DFT results

When a beryllium-for-zinc substitution in ZnInGaO4 (space group R3m, No. 160) (ordered model, neutral, 1e20 defects/cm³) is calculated with PBEsol (partly with r²SCAN force constants) + T-matrix and Boltzmann transport (remark: the same calculation in r2SCAN missed its lab check; the real, disordered material conducts heat much less well), the defect contribution to the mean phonon scattering rate at 0.5 THz is 0.020 ns⁻¹, the defect contribution to the mean phonon scattering rate at 1 THz is 0.24 ns⁻¹, the defect contribution to the mean phonon scattering rate at 1.5 THz is 1.1 ns⁻¹, the defect contribution to the mean phonon scattering rate at 2 THz is 2.7 ns⁻¹, the defect contribution to the mean phonon scattering rate at 3 THz is 34 ns⁻¹ and the defect contribution to the mean phonon scattering rate at 4 THz is 49 ns⁻¹.
When a Hf atom (in Br2H2HfN; bonded to N and 2 Br, and to 2 O of the surface) of the adsorbed product of the step O-HfBr3* + NH3 → O-HfBr2(NH2)* + HBr (earlier: HfBr4 binds at O-H and loses Br as HBr) on α-cristobalite SiO2(101) with 4.9 single silanols per nm² (coverage 0.61 per nm²) is calculated with HSE06 ΔSCF on r²SCAN+rVV10 geometries (remark: not checked against measurements; the product may have lower forms; less sure for a transition metal in a compound), the XPS chemical shift of Hf 4f7/2 vs. Hf bonded to 4 Br in HfBr4(g) is -0.98 eV.